DFT results

La2CuSiSe (space group P6_3/mmc, #194); r²SCAN; theoretical band gap: 0.00 eV
Ga5As5H5IBr4 (space group Cm, #8); HSE06; theoretical band gap with spin-orbit coupling: 1.47 eV
HfO2 (hafnium oxide) (space group Pmn2_1, #31); HSE06; theoretical least direct gap: 5.80 eV; theoretical band gap with spin-orbit coupling: 5.44 eV [observed: HfO2 (amorphous): band gap = 5.7 eV (electron energy loss spectroscopy); HfO2 (phase not stated): smallest direct gap = 5.9 eV]
In6S7 (hexaindium heptasulfide) (space group P2_1/m, #11); r²SCAN; lattice thermal conductivity along a at 300 K by the Boltzmann equation in r2SCAN: 0.56 W/(m K); lattice thermal conductivity along b at 300 K by the Boltzmann equation in r2SCAN: 1.03 W/(m K); lattice thermal conductivity along c at 300 K by the Boltzmann equation in r2SCAN: 0.44 W/(m K); free path beyond which half of the heat is carried at 300 K by the Boltzmann equation in r2SCAN: 2.9 nm; mean lattice thermal conductivity with one isotope of each element at 300 K by the Boltzmann equation in r2SCAN: 0.68 W/(m K); share of the heat-carrying phonons' scattering that is by four-phonon collisions at 300 K by the Boltzmann equation in r2SCAN: 17.0 %